Formula & Case & Functional & Remark & log10 of the site-normalized net reaction rate in s⁻¹ at 150 °C, with competing channels neglected & log10 of the site-normalized net reaction rate in s⁻¹ at 250 °C, with competing channels neglected & log10 of the site-normalized net reaction rate in s⁻¹ at 350 °C, with competing channels neglected \\
\hline
non-crystalline SiO2 with 4.1 surface OH groups per square nanometer & reaction O-[C2H6ClSi]* + Hf(NMe2)4 → O-Hf(NMe2)3* + [C2H6ClSi]NMe2 (Hf(NMe2)4 = tetrakis(dimethylamido)hafnium) at a full inhibitor layer of dichlorodimethylsilane (bound by SiMe2Cl2 + H* → SiC2H6Cl* + HCl; 2.8 per nm²), supercell area 1.45 nm², p_gas = 10 Pa & transition-state theory on r2SCAN+rVV10 & not checked against measurements; an unconfirmed saddle; one patch of a glass that a learned potential made; the slab has a lower form; with estimated vibrations & -29.7 & -25.1 & -21.9 \\